MgPdCuAu (F-43m) was studied in DFT-r2SCAN, where its PDOS(EF) of palladium 4d orbitals per eV per atom of Pd equals 0.22, its PDOS(EF) of copper 3d orbitals per eV per atom of Cu equals 0.10 and its PDOS(EF) of gold 5d orbitals per eV per atom of Au equals 0.072.

tetragonal HfNi2Pd (#123) was studied in DFT-r2SCAN, where its average imaginary part of the interband relative permittivity (800–2500 nm) equals 13.

Within DFT-r2SCAN, tetragonal V4Rh5Pt4 (#87) is found to have a single-crystal elastic constant C11 of 357 GPa, a single-crystal elastic constant C12 of 190 GPa, a single-crystal elastic constant C13 of 205 GPa, a single-crystal elastic constant C33 of 360 GPa, a single-crystal elastic constant C44 of 157 GPa and a single-crystal elastic constant C66 of 137 GPa.

trigonal Sc3Ni2 (#164) was studied in DFT-r2SCAN, where its unscreened Drude plasma energy equals 3.71 eV, its smallest principal value of unscreened ħω_p equals 3.56 eV, its first (lowest) plasmon energy equals 12.61 eV, its solar energy absorption of an opaque layer equals 47 %, its visible light transmittance of a 10 nm film equals 36 % and its hyperbolic spectral bandwidth Δ(ħω) equals 0.00 eV.